Calculated properties

[PBEsol] CeCoGeH, (100) film, about 10 Å thick, with Y for the outermost Ce: distance between the outermost atomic planes = 8.252 Å, minimum distance d_min from a substitution site to any atom in the rest of the slab = 2.228 Å
[r²SCAN] (110)-oriented Au₃Ag₇ surface in C2/m, d_slab = 7.8 Å: E_surf = 1.09 J/m2
[HSE06] (110)-oriented cubic Mn₂FeGa surface, d_slab = 6.0 Å: theoretical VBM–CBM gap = 0.00 eV
[HISS] MoCo3Ni4 in I4/mmm, (100) surface, 5.2 Å film (remark: doubtful: it includes the strain energy of another functional's geometry): E_surf = 1.49 J/m2
[TM] Na2HgSnSe4 in I-4, Ag substituting for Hg, 1 in 4 (remark: doubtful: it includes the strain energy of another functional's geometry): energy of substitution = 0.56 eV
[r2SCAN0] Li2CoSnS4 in Pc, Sb substituting for Co, 1 in 4 (remark: doubtful): theoretical width of the largest electronic gap close to EF = 1.629 eV; vs measured: undoped Li2CoSnS4 (monoclinic, Pc): band gap 2.42 eV
[PBEsol] (100)-oriented Ca₄GeS₅ surface in I4, d_slab = 8.9 Å: CBM depth below vacuum = 2.19 eV
[PET-OMAD-S (machine-learned potential)] (100)-oriented ZrTiSi surface in P4/nmm, d_slab = 5.6 Å: E_surf = 2.21 J/m2
[OFR2] cubic perovskite SrSiO₃, Nb_Si center, Nb doping level: 25%: theoretical width of the largest electronic gap close to EF = 2.662 eV, theoretical electronic gap between occupied and empty levels = 0.000 eV
[r²SCAN] SrAuP in I4₁md: atomic volume = 23.2 Å³ per atom
[r²SCAN] Ti2InN in P63/mmc, Sn substituting for In, 1 in 8: energy of substitution = 0.11 eV
[mBEEF] (001)-oriented CdGeO₃ surface in C2/c, d_slab = 7.9 Å: IP = 6.90 eV
[HSE06] In₃Ga₂Al₂As₇ in I4̄m2, Va_As[0] center (next to 2 Al and 2 In), periodic cell with 28 atoms: theoretical width of the largest electronic gap close to EF = 0.441 eV, theoretical electronic gap between occupied and empty levels = 0.000 eV
[MACE-MPA-0 (machine-learned potential)] Ag₄CuIn in P3m1: lowest optical phonon frequency at Γ (imaginary shown as negative) = 34.89 cm^-1
[r²SCAN] Mg₃Pb₅S₈ in Amm2, Va_Pb[0] center (site 2 of 4), 32-site supercell, all Δμ = 0 relative to the elemental phases (remark: doubtful): E_f = 2.11 eV
[LDA] Ga₂GeTe in I4̄2d (remark: doubtful: it includes the strain energy of another functional's geometry): enthalpy of formation = -0.15 eV atom⁻¹